Simulation summary

formula & symmetry & case & method & remark & result & experimental value \\
\hline
Ti2Fe2Co2SnGe & P4mm & - & r2SCAN & - & elastic shear modulus 99 GPa; tensile modulus 247 GPa & - \\
SrLuMgZr2N5 & R3m & - & HSE06 & - & computed direct band gap 2.15 eV & - \\
Ru2VO7 & P-1 & - & r²SCAN+rVV10 & - & maximum local moment m_max 1.09 Bohr magnetons; net magnetization 0.00 T; Fermi-level spin polarization magnitude 68 % & - \\
Se3Sn & C2/m & - & r²SCAN+rVV10 & - & mass density 4.25 g/cm3; formation energy with respect to competing phases 149 meV/atom; energy of cohesion 3.08 eV per atom & - \\
Co3Mn2Y & P6/mmm & - & r2SCAN & - & mass density 6.96 g/cm3; formation energy with respect to competing phases 99 meV/atom; energy of cohesion 4.21 eV per atom; N(E_F) 0.63 per eV per atom & - \\
Na2O7Se2 & Pnma & - & G₀W₀@r²SCAN & - & G0W0-corrected r2SCAN minimum direct band gap 7.48 eV; G₀W₀/r²SCAN gap difference E_g(direct) − E_g(fundamental) 0.00 eV & - \\
EuN3Ni3 & Pmm2 & - & r2SCAN & the magnetic order is undecided & net magnetic moment μ 0.6 μB/atom & - \\
Lu2O5Ru & P6_3/mmc & - & r2SCAN & - & maximum local moment m_max 1.80 Bohr magnetons; net magnetization 0.00 T; min(E_non-FM) − E_FM -126 meV per magnetic atom & - \\
V2SbO6 & P42/mnm & - & r²SCANh & - & computed direct band gap 1.30 eV; mass density 5.63 g/cm3; formation energy with respect to competing phases 0 meV/atom & - \\
Ca3N2 & R-3c & - & r2SCAN & - & net magnetic moment μ 0.0 μB/atom & - \\
Au4MoTe4 & P2_1/m & - & r²SCAN+rVV10 & - & mass density 10.60 g/cm3; formation energy with respect to competing phases 98 meV/atom; energy of cohesion 3.52 eV per atom; N(E_F) 0.24 per eV per atom & - \\
La6Cr6O17 & C2 & (310) surface & r²SCAN+U & - & surface energy 1.4 J/m² & - \\
Cr3CoB2 & Fmm2 & - & r2SCAN & - & mass density 7.26 g/cm3; formation energy with respect to competing phases 94 meV/atom; energy of cohesion 4.78 eV per atom; N(E_F) 0.49 per eV per atom & - \\
Fe3LaO9Sr2 & P-3c1 & - & r²SCAN+U & - & mass density 5.94 g/cm3; formation energy with respect to competing phases -1 meV/atom & - \\
Mn3P4RuTi & C2/m & - & r²SCAN+rVV10 & - & mass density 6.01 g/cm3; formation energy with respect to competing phases 96 meV/atom; energy of cohesion 4.72 eV per atom; N(E_F) 0.40 per eV per atom & - \\
As4MoSi2 & P6_3/mmc & - & r²SCAN+rVV10 & - & E_f -0.2 eV per atom & - \\
L10 MnPd & P4/mmm & - & r2SCAN & - & spin-spiral energy gain over the lowest collinear state 0.0 meV per magnetic atom; relative reduction in the energy cost of a spin twist due to competing magnetic couplings 5 %; spin-spiral turn angle between the closest neighbors that turn, measured from collinear alignment 0.00 degrees; twist rate of the spin spiral 0 ° per nm & - \\
CuGeMn4 & P4/mmm & - & r2SCAN & - & mass density 6.99 g/cm3; formation energy with respect to competing phases 69 meV/atom; energy of cohesion 3.53 eV per atom; N(E_F) 0.41 per eV per atom & - \\
Fe3LuMoY & P6_3mc & - & r2SCAN & - & atomic volume 17 Å^3/atom & - \\
BiMnO3 & Cc & (310) face & r²SCAN+rVV10 & may be polar & surface energy 0.6 J/m² & - \\
Mn8SiV7 & Pm-3m & - & r2SCAN & - & elastic shear modulus 83 GPa; tensile modulus 195 GPa & - \\
N2OSc2V & P3m1 & - & r2SCAN & - & E_f -2.3 eV per atom & - \\
Sr2YPSe6 & Cmc21 & - & r2SCAN & - & E_f -1.5 eV per atom & - \\
B3BaIr5 & P4/nbm & - & r2SCAN & - & mass density 13.23 g/cm3; formation energy with respect to competing phases 270 meV/atom; energy of cohesion 6.39 eV per atom; N(E_F) 0.58 per eV per atom & - \\
LaNi2O3(NO2) & I-42m & - & r²SCAN+U & - & atomic volume 14 Å^3/atom & - \\
BMn4Si2 & I4/mmm & (101) face & r2SCAN & - & surface energy 1.3 J/m² & - \\
F3Ga & P6_322 & - & r²SCAN+U & - & mass density 4.85 g/cm3 & F3Ga (trigonal, R-3c): density = 4.47 g/cm³ (heated in F2 at 630 C) \\
BeCaO2 & I-42d & - & r2SCAN & - & net magnetic moment μ 0.0 μB/atom & - \\
Au5Ru3 & P3m1 & - & r2SCAN & - & net magnetic moment μ 0.0 μB/atom & - \\
Ga3TiS6 & P-31m & double counting: fixed, bands: pbesol, kelvin: 600 & PBEsol+DMFT at 600 K with a fixed double counting & - & proportion of states on the magnetic ions at the poorer edge of the DMFT band gap, defined as 0 if the gap is absent or set by a broad band 0.00 % & - \\
O5SiTiV & C2/c & - & r²SCAN+U & - & atomic volume 11 Å^3/atom & - \\
ZrIr2Pt & P4/mmm & (111) surface & r2SCAN & - & surface energy 2.5 J/m² & - \\